Hf$_2$PdSb$_3$ (P$\bar{4}$m2, tetragonal), r²SCAN geometry
functional: r2SCAN + Boltzmann transport with a constant mean free path
remark: not checked against measurements
transverse orbital magnetoresistance ratio averaged over three axes for field times mean free path of 100 T nm: 3.0 %
transverse orbital magnetoresistance ratio averaged over three axes for field times mean free path of 1000 T nm: 74 %
orbital Δρ$_∥$/ρ$_0$ averaged over three axes at Bℓ = 100 T·nm: 1.3 %
orbital Δρ$_∥$/ρ$_0$ averaged over three axes at Bℓ = 1000 T·nm: 12 %

iridium monosilicide (IrSi) (Pnma, orthorhombic), (011) slab, outer planes as cut: Si2/Ir2/Ir2/Si2 at depths of 0.0/0.8/1.1/1.8 Å, axes: 5.6 × 3.3 × 6.3 Å
functional: optB88-vdW//rev-vdW-DF2
remark: not checked against measurements
E$_{surf}$: 1.67 J/m^2

initially clean amorphous HfO$_2$ with 10.0 O atoms per nm² replaced by S, reaction O(surface) + H2S(g) → S(surface) + H2O(g), 1.20 nm² supercell
functional: rev-vdW-DF2//r2SCAN+rVV10
remark: not checked against measurements; a rebuilt layer, which a real surface needn't reach; one patch of a glass that a learned potential made; the slab may be too thin
average ΔE of reaction over the coverage range from zero to the present coverage: 0.51 eV
avg. reaction energy, initial coverage 7.5 nm⁻², final coverage as stated: 0.86 eV

(2×1) phase of H-covered Si(001), band of the bend of GeH bonded to two Si (the lower in wavenumber of 2 such; one mode per cell) at the reacting site after the step H* + H* → H2(g) (with both atoms from the first of two neighbouring top atoms that aren't dimerised (SiH-H and GeH-H); each site atom also has an outer H), 2.4 nm² surface cell
functional: r2SCAN+rVV10
remark: not checked against measurements; this method's intensities are noisy on Si and Ge, and weak ones by twofold or more; the product may have lower forms
I$_{IR}$ per cell (E ⊥ surface): 0.0 km/mol

cyclo[CCCHCHCH] adsorbed on Co/Si-terminated CoSi(100) precovered with 16.2 Si per nm², supercell area of 1.17 nm²
functional: RPBE//rev-vdW-DF2
remark: the same calculation in rev-vdW-DF2 missed its lab check on clean surfaces; the surface itself rearranges; the layer rearranges into a lower form than its reference; the layer is metastable
formation energy ΔE$_f$ with respect to gaseous CH$_4$ and H$_2$: 6.20 eV
adsorption energy penalty vs. the clean surface (positive = weaker binding): -1.62 eV

the gas-phase ion-pair formation e⁻ + SnMe3 → SnMe2⁺ + CH3⁻ + e⁻
functional: CCSD(T)//ωB97X-D3(BJ)
remark: not checked against measurements
0 K thermochemical threshold energy: 9.35 eV

cubic yttria (Ia$\bar{3}$, cubic), Ga atom occupying an Y lattice site (GaY), Wyckoff 8a site, 6-fold coordinated by O, mean neighbour distance 2.28 Å
functional: r2SCAN with HSE06 band edges
zero-phonon line for hole capture in charge state -2: 4.30 eV
Franck–Condon shift for hole capture at charge -2: 1.50 eV
mean phonon energy ħω for hole capture at q = -2: 40 meV
lower limit on the Huang–Rhys factor for hole capture by a center of charge -2: 37.4
classical NMP hole-capture barrier (initial charge state -2): 1.31 eV
emission linewidth at 300 K for hole capture by the -2 charge state: 0.72 eV

non-crystalline In–Ga–Zn oxide with [In]:[Ga]:[Zn] = 3:1:2, random atom, without defects
functional: r2SCAN ΔSCF
remark: not checked against measurements; a learned potential made the glass
O 1s XPS binding energy shift from the oxygen average of the defect-free film, mean of the 5 sites coordinated to 2 In and 1 Zn: -0.36 eV
O 1s XPS binding energy shift from the oxygen average of the defect-free film, mean of the 4 sites coordinated to 2 In and 2 Zn: -0.10 eV
O 1s XPS binding-energy shift from the element's average in the defect-free film (mean over the 5 sites 3-fold coordinated by In): -0.41 eV
O 1s XPS binding energy shift from the oxygen average of the defect-free film, mean of the 3 sites coordinated to 3 In and 1 Ga: -0.38 eV
O 1s XPS binding energy shift from the oxygen average of the defect-free film, mean of the 11 sites coordinated to 3 In and 1 Zn: -0.03 eV
mean O 1s core-level binding-energy shift over the 7 sites bonded to 1 In, 1 Ga and 1 Zn (relative to the O mean in the defect-free film): 0.08 eV

pair of neutral N and Se atoms in vacuum, ΔE = E$_{pair}$ − ΣE_atom, lowest electronic state identified
functional: scalar-relativistic Hartree-Fock
remark: not checked against measurements
E$_{int}$ at R = 0.9 Å: 66.34 eV
E$_{int}$ at R = 1 Å: 38.16 eV
E$_{int}$ at R = 1.1 Å: 20.94 eV
E$_{int}$ at R = 1.2 Å: 10.78 eV
E$_{int}$ at R = 1.3 Å: 5.022 eV
E$_{int}$ at R = 1.4 Å: 1.962 eV

methylated silica glass (SiCOH) with three Si atoms for every two methyl groups (simulation cell Si$_{27}$C$_{18}$O$_{45}$H$_{54}$), reaction Si-CH3 + H2O → Si-OH + CH4 of one molecule with one Si-CH3 bond, one site picked for a low-lying TS, d(Si–C) = 1.83 Å, attacked Si bound to 3 O + 1 C, leaving C to 3 H + 1 Si, ∠Si–C–X = 110°, 111°, 113°
functional: r2SCAN+rVV10
remark: this method missed its lab check on reaction energies; the glass is a bond-switching model
reaction Gibbs energy including by-product desorption to the gas phase at 25 °C and 1 bar of each gas: -1.27 eV
reaction Gibbs energy including by-product desorption to the gas phase at 400 °C and 1 bar of each gas: -1.19 eV
reaction Gibbs energy including by-product desorption to the gas phase at 900 °C and 1 bar of each gas: -1.08 eV

titanium trialuminide (Al$_3$Ti) (I4/mmm, tetragonal), anti-site disordering, D0₂₂ structure, long-range order parameter S = 0.89, with 1 for perfect order and 0 for a random alloy
functional: PBEsol
N(E$_F$): 0.49 states/(eV atom)
ΔE per atom with respect to the ideal crystal: 0.055 eV/atom

InGaZnO$_4$ in the amorphous state, Zn atom (bonded to 4 O; 3.34 Å from the defect) at an O vacancy holding one H (charge -1; as H on metal; the missing O was bonded to 1 In, 2 Ga and 1 Zn; nearest metals Ga at 2.0 Å, Zn at 2.0 Å, Ga at 2.2 Å, In at 2.4 Å and Zn at 3.3 Å)
functional: LAK on r2SCAN geometries
remark: such values missed their lab check; a learned potential made the glass; it may ionize in a larger cell; metals trap two of the electrons, and in HSE06 such forms are almost never as stable as charge +1
nuclear quadrupole coupling constant C_Q of ⁶⁷Zn: -21.8 MHz